GGA-PBE run on Mo1 S1 Te3 W1 [P3m1, #156], tellurium-site bismuth (Bi_{Te}) (site 1 of 3), 1 of 12 replaced (remark: doubtful: it includes the strain energy of another functional's geometry) finished: substitution energy E_sub = 1.32 eV